Task: estimate the r²SCAN+rVV10 result for the reaction Si-C + CH3OH → Si-OCH3 + H-C of one molecule with one Si-C bond in hydrogenated amorphous silicon carbide (SiC:H) with 42% H (modelled as Si40C44H60) (at one 1.91 Å bond picked for a low transition state, with the attacked Si bonded to 1 H and 3 C, and the leaving C to 1 H and 3 Si at angles of 101°, 103° and 131° to the bond, with the molecule beside it, before it reacts) (remark: the glass is a bond-switching model).
Answer: Bader charge of the attacked Si 2.72 e, Bader charge of the leaving C -2.04 e, Bader charge of the molecule's O -1.20 e and Bader charge of the transferred H 0.60 e